Computed values

Within r2SCAN, SrPb₄ (I4/mmm) is found to have a D(E) averaged from about 0.2 eV below to about 0.2 eV above E_F of 0.338 states/eV per atom.